Computed values

With RPBE, we obtain for Ta segregated at the Σ3 (112)[1-10] symmetric tilt grain boundary in fcc Rh (area per solute atom of 0.71 nm²) (remark: the same calculation in r2SCAN missed its lab check) an energy change on moving the solute from a substitutional site in bulk Rh to the most stable segregation site of 0.08 eV.

Calculations on Li on Ga's site in β-Ga2O3 (C2/m) (on the Ga site with 4 O neighbours at a mean 1.84 Å, net spin 1 μB at charge -1 and 0 μB at charge -2, in a metastable form at charge -2) with HISS (remark: this method missed its lab check) yield a (−1/−2) level relative to the valence band maximum of 2.46 eV and a (−1/−2) level's depth below the conduction band minimum of 2.93 eV.

With CCSD(T)//ωB97X-D3(BJ), we obtain for the gas-phase ion-pair formation e⁻ + GeH2(NCMe) → GeH(NCMe)⁺ + H⁻ + e⁻ (NCMe: acetonitrile) (remark: not checked against measurements) a thermochemical threshold at 0 K of 8.35 eV.

Calculations on the Zn–H complex (Zn_Si–H_i) in diamond cubic Si (No. 227) (charge 0, spin 1/2, about C1 symmetry, nucleus: Si with 4 Si at 2.36 to 2.37 Å, 3.76 Å from the atom with the most spin) with r2SCAN on HSE06 geometries (remark: probably depends on the cell's size) yield a N↑ − N↓ in the atom's Voronoi cell of 0.027 electrons.

With rev-vdW-DF2 with HSE06 band edges, we obtain for an Al-on-Ge substitution in zinc-blende Ge0.5Si0.5 (Δμ_i = 0 for all elements, relative to the elemental phases) (remark: not checked against measurements) a midgap formation energy of 0.40 eV and a ground-state defect charge for E_F − E_V = E_g/2 of -1 e.

With r2SCAN+rVV10, we obtain for La-doped polar orthorhombic Hf0.75Zr0.25O2 (Pca2₁) with La on 12.5% of cation sites and charge-compensating vacancies on 3.12% of O sites (zero stress, one Hf21Zr7La4O62 special quasirandom structure (SQS)) (remark: not checked against measurements) a mean electronic dielectric constant of 4.73.

With r2SCAN, we obtain for Mo-site Cu in amorphous Mo2C (site average) (remark: not checked against measurements; a learned potential made the glass; sites were chosen for an easy hop of the host's atom) an energy gained on bringing a Mo vacancy from far away to a neighbouring site of 0.23 eV.

Calculations on the reaction butanal → C4H7O* + H* (by C-H scission) on Cu2O(100) model of the Cu native oxide, with 5.6 bridging OH sites per nm² (A = 1.43 nm², P = 10 Pa) with transition-state theory on optB88-vdW//r2SCAN+rVV10 (remark: r2SCAN+rVV10 missed its lab check on sticking probabilities; a by-product's leaving isn't counted; the product can fall back, so it assumes a further step that takes 1 s; with estimated vibrations) yield a log10 of the net turnover frequency in s⁻¹ at 150 °C, neglecting competing reactions of -13.4, a log10 of the net turnover frequency in s⁻¹ at 250 °C, neglecting competing reactions of -13.6, a log10 of the net turnover frequency in s⁻¹ at 350 °C, neglecting competing reactions of -13.7 and a log10 of the net turnover frequency in s⁻¹ at 450 °C, neglecting competing reactions of -13.8.